Computed values

crystal & space group & method & remark & result & observed \\
\hline
Fm-3m Ca(111) on Pnma LaYO3(110) & - & r2SCAN+rVV10 & this method failed a lab check: work of separation & work of interfacial separation 1.07 J m⁻² & - \\
TaN(10−11) (ε-TaN type)/Cd(0001) interface & - & r2SCAN+rVV10 & - & work of separation (WoS) 1.51 J m⁻²; work of adhesion (limited to the metal's work of cohesion) 0.919 J m⁻²; angle of contact 0 degrees; interfacial separation 2.07 Å & - \\
P6/mmm NbB2(10-11) on F-43m SiC(110) & - & r2SCAN+rVV10 & - & shortest film–substrate distance 2.12 Å; interface dipole potential -1.07 eV & - \\
cubic barium titanium oxide & Pm-3m & r2SCAN & - & heat of formation -3.41 eV/atom & BaTiO3 (P4mm): formation enthalpy -1659.8 kJ/mol (298 K) \\
Pna2$_1$ BiInO$_3$(110)/P4/nmm CaHBr(001) interface & - & r2SCAN+rVV10 & - & work of interfacial separation 0.199 J m⁻²; shortest film–substrate distance 3.26 Å; interface dipole potential -0.0963 eV & - \\
Fm-3m Pd(100)/Fm-3m SrO(100) interface & - & r2SCAN+rVV10 & this method failed a lab check: work of separation & work of interfacial separation 1.15 J m⁻² & - \\
P6$_3$/mmc YSF(0001)/P6$_3$/mmc Al$_5$C$_3$N(0001) interface & - & r2SCAN+rVV10 & - & work of interfacial separation 0.771 J m⁻²; shortest film–substrate distance 1.82 Å; interface dipole potential 1.45 eV & - \\
Fm-3m Al(100) on Pm-3m KZnF3(100) & - & r2SCAN+rVV10 & this method failed a lab check: work of separation & work of interfacial separation 0.646 J m⁻² & - \\
two-layer ZrTiS$_4$ slab & - & r2SCAN+rVV10 & this method failed a lab check: work of separation & interlayer separation energy 0.296 J m⁻² & - \\
film of Fm-3m Al(111) on R-3m MgB$_9$N(0001) & - & r2SCAN+rVV10 with HSE06 band edges & this method failed a lab check: a barrier's change between two metals on one substrate & φ$_{Bn}$ 0.776 eV; φ$_{Bp}$ 1.58 eV & - \\
Im-3m Ta(100) on Fd-3m MgSc2S4(100) & - & r2SCAN+rVV10 & this method failed a lab check: work of separation & work of interfacial separation 2.23 J m⁻² & - \\
P4/mbm Nb$_3$B$_2$(110)/Fddd TiGe$_2$(010) interface & - & r2SCAN+rVV10 & - & work of interfacial separation 3.61 J m⁻²; shortest film–substrate distance 2.60 Å; contact potential difference V$_{CPD}$ 0.121 eV & - \\
MgCuGa & Amm2 & r2SCAN & - & compression modulus 87 GPa & - \\
P4$_2$/mnm SnO$_2$(100)/Pnnm PtO$_2$(100) junction, coincidence cell 2 & - & r2SCAN+rVV10 with HSE06 band edges & - & valence band offset ΔE$_v$ (positive if lower in PtO$_2$) -1.10 eV; conduction band offset ΔE$_c$ (positive if lower in PtO$_2$) -0.359 eV & - \\
Fm-3m TiN(100)/R-3m SrCN$_2$(01-12) interface & - & r2SCAN+rVV10 & this method failed a lab check: work of separation & work of interfacial separation 0.598 J m⁻² & - \\
P6$_3$/mmc SrAgP(10-10)/Pnnm FeAs$_2$(101) junction & - & r2SCAN+rVV10 with HSE06 band edges & - & valence band offset ΔE$_v$ (positive if lower in FeAs$_2$) 0.297 eV; conduction band offset ΔE$_c$ (positive if lower in FeAs$_2$) -0.0842 eV & - \\